DFT results

* ordered HfS0.5SeTe0.5 (space group P3m1), neutral point defect v(Se) (site 1 of 2), 24-atom cell, from the pure elements: PBE+D3(BJ) formation energy E_f 3.90 eV
* TiTaNbC3 (space group I4mm): PBE mean density of states in a window of roughly ±0.4 eV centred on E_F 0.330 states/eV per atom
* InAlN2 (space group R3m): PET-MAD-S 1.6 (machine-learned potential) cell volume per atom 12.9 Å^3/atom
* YSc2In2N5 (space group R-3m): PBEsol lattice constant a 3.293 Å, lattice parameter c 39.29 Å
* Pb3S2Te (space group P-3m1), point defect Se(Te), 1 in 4: PBE calculated largest spacing between adjacent energy levels near the Fermi level 0.356 eV, calculated ε(lowest unoccupied) − ε(highest occupied) 0.356 eV
* InGaNAs (space group R3m): PBEsol mean density of states in a window of roughly ±0.4 eV centred on E_F 0.319 states/eV per atom
* O3-NaCoO2 (space group R-3m), neutral H interstitial, 28-atom cell: PBEsol net spin magnetization integrated over the cell 1 μB, maximum atom-resolved spin moment 0.817 μB
* O3-type NaCrS2, (11-20) slab, 5.3 Å film: HSEsol (remark: doubtful: the cells may be in different spin or electronic states, so their differences needn't come from the stated change) E_vac − E_CBM 3.98 eV
* ordered Zn0.75Cd0.25Cl2 (space group R-3m), neutral point defect v(Cl) (next to 1 Cd and 2 Zn), 24-atom cell, from the pure elements: LDA (remark: doubtful: a missing or small moment may come from starting with too little spin, or none) formation energy E_f 4.26 eV
* zinc-blende CuCl (space group F-43m), (110) slab, 7.7 Å film: LDA (remark: doubtful: the cells may differ in a second way, such as a distortion that only some of them made, so their differences needn't come from the stated change) E_vac − E_CBM 3.88 eV
* ordered Cd0.5Hg0.5I2 (space group P-4m2): PBE+D3 elastic modulus C13 10.26 GPa, elastic modulus C33 15.92 GPa, elastic modulus C44 6.87 GPa
* hcp Zn, (0001) slab, 14.8 Å film: PBE average nearest-neighbour interatomic distance 2.656 Å, film thickness measured between the outermost atomic centers 12.17 Å, shortest interatomic distance 2.656 Å